| formula | symmetry | system | theory | remark | result |
|---|---|---|---|---|---|
| CoTe | P4/nmm | Br substituting for Te, 1 in 16 | r2SCAN+rVV10 | - | density of states within about 0.4 eV of the Fermi level 0.849 states/eV per atom |
| Al<sub>3</sub>Nb<sub>2</sub>Zn | P6<sub>3</sub>/mmc | - | hybrid DFT (HSE06) | - | density of states within about 0.4 eV of the Fermi level 0.300 states/eV per atom |
| Co<sub>5</sub>Hf | F-43m | neutral point defect Vac<sub>Co</sub> (16-fold site), calculated in a cell of 24 atoms | hybrid DFT (HSE06) | - | density of states within about 0.4 eV of the Fermi level 0.333 states/eV per atom |
| FePd7 | Fm-3m | - | hybrid DFT (HSE06) | - | density of states within about 0.4 eV of the Fermi level 0.527 states/eV per atom; spin polarisation near the Fermi level -66.60 %; largest spin moment on one atom 3.855 μB |
| CuGa<sub>2</sub>PtY | P4/nmm | - | r2SCAN+SOC | - | density of states within about 0.4 eV of the Fermi level 0.480 states/eV per atom |
| Au<sub>2</sub>MgY | P4/mmm | - | HSE12s | - | density of states within about 0.4 eV of the Fermi level 0.420 states/eV per atom |
| RuCu3Al4 | P4/mmm | - | r2SCAN+D3(BJ)-ATM | - | density of states within about 0.4 eV of the Fermi level 0.325 states/eV per atom |
| C<sub>2</sub>F<sub>3</sub>Sc<sub>4</sub> | - | point defect P<sub>C</sub> in a sheet, sublattice concentration 1/8 | DFT-LDA | - | density of states within about 0.4 eV of the Fermi level 0.312 states/eV per atom |
| CSc<sub>2</sub> | P-3m1 | point defect Fe<sub>Sc</sub>, sublattice concentration 1/18 | TM | - | density of states within about 0.4 eV of the Fermi level 0.776 states/eV per atom; spin polarisation near the Fermi level -12.08 %; net spin moment of the cell 2.291 μB; largest spin moment on one atom 2.384 μB |
| Sc5S7 | C2/m | O substituting for S (site 4 of 4), 1 in 21 | DFT (r2SCAN) | - | density of states within about 0.4 eV of the Fermi level 0.237 states/eV per atom |
| AsCu<sub>3</sub>S<sub>4</sub> | P-43m | neutral point defect Zn<sub>i</sub>, calculated in a cell of 32 atoms | DFT-LDA | doubtful: a label or description may not fit the structure that was computed | density of states within about 0.4 eV of the Fermi level 0.323 states/eV per atom |
| Ca<sub>2</sub>Ni<sub>3</sub>P<sub>4</sub> | P-4m2 | point defect Pt<sub>Ni</sub> (site 1 of 3), sublattice concentration 1/12 | DFT (r2SCAN) | - | density of states within about 0.4 eV of the Fermi level 0.471 states/eV per atom |
| Cr<sub>2</sub>O<sub>8</sub>Sr<sub>3</sub> | R-3m | neutral point defect Vac<sub>Sr</sub> (10-fold site), calculated in a cell of 26 atoms | HLE17 | - | density of states within about 0.4 eV of the Fermi level 0.391 states/eV per atom; spin polarisation near the Fermi level 63.17 %; net spin moment of the cell 2 μB; largest spin moment on one atom 1.275 μB |
| AsAu<sub>3</sub>Ba<sub>2</sub>Sn<sub>4</sub> | P-4m2 | neutral point defect As<sub>Sn</sub> (site 3 of 3), calculated in a cell of 30 atoms | DFT (r2SCAN) | - | density of states within about 0.4 eV of the Fermi level 0.368 states/eV per atom |
| VIr3 | Pm-3m | Ti substituting for Ir, 1 in 24 | vdW-DF2 | - | density of states within about 0.4 eV of the Fermi level 0.729 states/eV per atom |
| Al<sub>3</sub>GaPd<sub>2</sub>Pt<sub>2</sub>Zr<sub>4</sub> | Imm2 | - | DFT (PBEsol) | - | density of states within about 0.4 eV of the Fermi level 0.575 states/eV per atom; energy of mixing from Zr2PtPdGa2 and Zr2PtPdAl2 in the P-6m2 structure 2.390 meV/atom |
| Ti3GaC | Cmmm | neutral Ti interstitial, 30-atom cell | HISS | doubtful: the average over energy may be far from the value at the Fermi level itself, and can even change the other way | density of states within about 0.4 eV of the Fermi level 0.407 states/eV per atom |
| Pd2AuTe6 | P-31m | - | SOGGA11 | - | density of states within about 0.4 eV of the Fermi level 0.546 states/eV per atom |
| Pt10GeSi4 | C2/m | - | DFT (PBEsol) | - | density of states within about 0.4 eV of the Fermi level 0.263 states/eV per atom |
| Mg<sub>2</sub>PdSc<sub>2</sub> | I4/mmm | neutral point defect Mg<sub>Pd</sub>, calculated in a cell of 25 atoms | DFT (PBEsol) | doubtful: the average over energy may be far from the value at the Fermi level itself, and can even change the other way | density of states within about 0.4 eV of the Fermi level 0.851 states/eV per atom |
| NScZnZr<sub>2</sub> | P4/mmm | - | DFT (r2SCAN) | - | density of states within about 0.4 eV of the Fermi level 0.440 states/eV per atom |
| HfTi2VN4 | P4mm | - | DFT (PBEsol) | - | density of states within about 0.4 eV of the Fermi level 0.535 states/eV per atom |
| Mo<sub>3</sub>Se<sub>6</sub>TaTe<sub>2</sub> | P1 | neutral point defect Vac<sub>Mo</sub> (site 3 of 3), calculated in a cell of 24 atoms | DFT-LDA | - | density of states within about 0.4 eV of the Fermi level 0.522 states/eV per atom |
| Ta7Mo5 | Cmmm | Sc substituting for Ta (next to 8 Ta), 1 in 14 | DFT (r2SCAN) | - | density of states within about 0.4 eV of the Fermi level 0.827 states/eV per atom |